Task: estimate the detailed balance with unit sticking on rev-vdW-DF2 result for NHNH adsorbed on Ru(0001) (remark: this method missed its lab check on binding energies).
Answer: log10 k_des (s⁻¹) at 200 °C -9.6, log10 k_des (s⁻¹) at 300 °C -4.9 and log10 k_des (s⁻¹) at 400 °C -1.7

Q: What does detailed balance with unit sticking on RPBE//rev-vdW-DF2 give for CHCCHCHCCH on Mo(111) (remark: the same calculation in rev-vdW-DF2 missed its lab check on binding energies)?
A: The log10 k_des (s⁻¹) at 200 °C is -36.3, the log10 k_des (s⁻¹) at 300 °C is -26.4 and the log10 k_des (s⁻¹) at 400 °C is -19.4.

Task: estimate the detailed balance with unit sticking on rev-vdW-DF2 result for the Si-terminated MoSi2(10-11) slab (hexagonal bulk structure) with SiCl4 adsorbed (remark: this method missed its lab check on binding energies).
Answer: log10 k_des (s⁻¹) at 200 °C 11.8, log10 k_des (s⁻¹) at 300 °C 12.4 and log10 k_des (s⁻¹) at 400 °C 12.7